First-principles data

Task: estimate the BEEF-vdW result for indium substituting for zinc (In_Zn) in tetragonal BaSr4Zn in P4/mmm (1 in 4).
Answer: DOS within ~0.4 eV of E_F 1.237 states/eV per atom

Task: estimate the r²SCAN result for neutral hydrogen in an interstitial position (H_i) in tetragonal Nb2Mo3 in P4/mmm (40-atom cell).
Answer: DOS within ~0.4 eV of E_F 0.551 states/eV per atom

Task: estimate the r²SCAN result for orthorhombic TaRuB in Pmma.
Answer: DOS within ~0.4 eV of E_F 0.489 states/eV per atom

Q: What does r²SCAN give for orthorhombic Mg2Pt3Al in Cmmm?
A: The DOS within ~0.4 eV of E_F is 0.226 states/eV per atom.